Computed values

Within transition-state theory on r2SCAN+rVV10, the reaction Mo(C6H6)2 → Mo(C6H6)* + C6H6* at a full inhibitor layer of butanethiol (bound by BuSH → C4H9S* + ½ H2; 6.1 per nm²) on clean W(110) surface (1.48 nm² supercell, gas pressure 10 Pa) (remark: not checked against measurements; a structure isn't fully relaxed; from a constrained structure, not a true saddle; the final products' energy is unknown; the inhibitors move aside, over an unknown barrier; with estimated vibrations) is found to have a log10(r_net / s⁻¹) per site at 150 °C, competing reactions neglected of -96.0, a log10(r_net / s⁻¹) per site at 250 °C, competing reactions neglected of -77.9 and a log10(r_net / s⁻¹) per site at 350 °C, competing reactions neglected of -65.6. The reaction [C6H5N]H* + Hf(NMe2)4 → [C6H5N]Hf(NMe2)3* + HNMe2 (Hf(NMe2)4 = tetrakis(dimethylamido)hafnium) at a full inhibitor layer of aniline (bound by aniline → C6H6N* + ½ H2; 3.4 per nm²) on bare WC(0001), ending in W (0.88 nm² cell, gas at 10 Pa) was studied in transition-state theory on rev-vdW-DF2//r2SCAN+rVV10 (remark: not checked against measurements; crowded by its periodic images; the layer has a lower form; with estimated vibrations), where its log10(r_net / s⁻¹) per site at 150 °C, competing reactions neglected equals 0.3, its log10(r_net / s⁻¹) per site at 250 °C, competing reactions neglected equals -1.1 and its log10(r_net / s⁻¹) per site at 350 °C, competing reactions neglected equals -2.0. Within transition-state theory on r2SCAN+rVV10, the reaction Mo(NtBu)2(NMe2)* + H2 → MoH(NtBu)(NHtBu)(NMe2)* on amorphous Ta2O5 surface with 4.7 OH groups per nm² after bis(tert-butylimido)bis(dimethylamido)molybdenum reacts with O-H* to form O-Mo(NtBu)2(NMe2)* and release dimethylamine (1.27 nm² supercell, gas pressure 10 Pa) (remark: not checked against measurements; one patch of a glass that a learned potential made; the product can fall back, so it assumes a further step that takes 1 s; the reference surface relaxed to a lower form; the slab has a lower form; with estimated vibrations) is found to have a log10(r_net / s⁻¹) per site at 150 °C, competing reactions neglected of -14.5, a log10(r_net / s⁻¹) per site at 250 °C, competing reactions neglected of -11.5, a log10(r_net / s⁻¹) per site at 350 °C, competing reactions neglected of -11.3 and a log10(r_net / s⁻¹) per site at 450 °C, competing reactions neglected of -11.4. Within transition-state theory on rev-vdW-DF2//r2SCAN+rVV10, the reaction Mo(CO)6 → Mo(CO)5* + CO* at a full inhibitor layer of pivalic acid (bound by tBuCOOH → C5H9O2* + ½ H2; 3.9 per nm²) on bare TiN(100) surface (1.78 nm² supercell, gas pressure 10 Pa) (remark: not checked against measurements; from a constrained structure, not a true saddle; its electronic state is in doubt; the final products' energy is unknown; the reference layer relaxed to a lower form; with estimated vibrations) is found to have a log10(r_net / s⁻¹) per site at 150 °C, competing reactions neglected of -72.1, a log10(r_net / s⁻¹) per site at 250 °C, competing reactions neglected of -58.7 and a log10(r_net / s⁻¹) per site at 350 °C, competing reactions neglected of -49.6.